1. hydroxylated α-Al2O3(0001) surface with 15.3 bridging OH groups per nm², surface Al atom (bonded to 6 O, and to Al of the adsorbate; 3.1 Å below the adsorbate-free surface's top heavy atom) beside the adsorbed product of the step O-H* + (O)2AlCl* → (O)3Al* + HCl (earlier: AlCl3 monomer binds at O-H and loses Cl as HCl, then the grafted group loses Cl as HCl to another O-H), surface coverage 0.73 nm⁻²: r2SCAN on r2SCAN+rVV10 geometries (remark: the product may have lower forms) ground-state partial charge on Al from Bader analysis 2.51 e, Bader charge on Al in the core-hole state, including the charge of the hole 2.96 e
2. wurtzite AlN (P63mc, no. 186), germanium–hydrogen complex (Ge_Al–H_i), charge state 0: DFT-r2SCAN mean Bader charge on 2 Al atoms at 3.3 Å from the defect centre 2.42 e, Bader partial charge q on one aluminum atom lying 3.4 Å from the defect center 2.41 e, Bader partial charge q on one aluminum atom lying 3.9 Å from the defect center 2.42 e, Bader partial charge q on one aluminum atom lying 4.4 Å from the defect center 2.41 e, Bader partial charge q on one aluminum atom lying 4.6 Å from the defect center 2.41 e